We ran MACE-MPA-0 (machine-learned potential) on the VRuIrGa (110) surface (space group No. 216) (slab thickness = 4.2 Å) and found that its surface energy is 1.90 J/m2.
We ran PBEsol on the CuGaTe2 (11-20) surface (space group No. 156) (slab thickness = 4.2 Å) and found that its surface energy is 0.27 J/m2.
When Rb2ZnGeSe4 (space group No. 121) is calculated with r2SCAN, the length of lattice vector a is 8.294 Å and the c lattice constant is 6.623 Å.
When a film with its surfaces parallel to the (001) planes of ScZr2Fe (~8 Å thick, indexed on the ordered crystal's axes, outermost Fe replaced by Co) is calculated with r2SCAN, the electronic density of states near the Fermi level (within about 0.2 eV) is 0.914 states/eV per atom, the near-E_F spin polarization is 9.00 % and the maximum spin magnetic moment on a single atom is 1.232 Bohr magnetons.
When InGa3PAs3 (space group No. 160) is calculated with HSE06, the heat of formation is -0.41 eV per atom.
When a neutral nitrogen interstitial (N(i)) in Hf2ZrCr2N5 (space group No. 166) (40-atom simulation cell) is calculated with PBEsol+DMFT, the largest paramagnetic-state d-shell local moment at long times is 2.761 Bohr magnetons and the maximum instantaneous local moment of a d shell is 3.022 Bohr magnetons.
When MgFe3O4 (space group No. 221) is calculated with mBEEF, the net magnetization is 1.50 Bohr magnetons per atom.
We ran HSE06 on the La2RhSn4 (110) surface (space group No. 38) (slab thickness = 6.5 Å) (remark: doubtful: it includes the strain energy of another functional's geometry) and found that its surface energy is 0.81 J/m2.
We ran PET-OMAD-S (machine-learned potential) on Au2Cu3Al2 (space group No. 12) and found that its heat of formation is -0.23 eV per atom.
We ran PET-OMat-S (machine-learned potential) on a copper substitutional on platinum (CuPt) in Ca3PtZn3 (space group No. 2) (1 of 4 replaced) and found that its energy of substitution is 1.76 eV.
We ran r2SCAN+rVV10 on BaLa2Se3 (space group P-3m1) and found that its heat of formation is -2.30 eV per atom.
When Ti4Ru (space group No. 2) is calculated with PBEsol, the electronic density of states near the Fermi level (within about 0.4 eV) is 1.239 states/eV per atom.